Calculated properties

Q: What does GGA-PBEsol give for La2ZnIn (P4/mmm)?
A: The atomic volume is 27.2 A^3/atom.

Q: What does r²SCAN give for TiRuPtAl (P4mm)?
A: The atomic volume is 14.4 A^3/atom.

Q: What does GGA-PBEsol give for Y2Sc3SiTe5 (C2/m)?
A: The atomic volume is 27.4 A^3/atom.

Task: estimate the r²SCAN result for LaC8 (P6/mmm).
Answer: atomic volume 11.3 A^3/atom